Simulation summary

[r²SCAN+rVV10//rev-vdW-DF2] the reaction TiCl* → Ti* + Cl* on N/Ti-terminated TiN(100) (remark: this method puts whole depositions too far uphill): ΔE_rxn (species adsorbed separately) = 1.28 eV
[HSE06//r²SCAN+rVV10] anatase TiO₂(101) with 1.7 HBr per nm² adsorbed on the clean surface, removal of one surface atom as H2O(g), 1.16 nm² surface cell (remark: not checked against measurements; an upper bound): minimum removal energy over the sites sampled, any ligands coming from the surface = 2.03 eV